Within BLYP, a neutral W-on-Mo antisite (site 1 of 2) in a sheet of W3Mo2S10 (30-atom cell) is found to have an electron affinity of 3.66 eV. Within PBEsol, a neutral Ge vacancy defect (VGe) in Mg2RhAl4Ge2 (C2/m) (36-atom host supercell) is found to have a density of states within about 0.4 eV of the Fermi level of 0.281 states/eV per atom.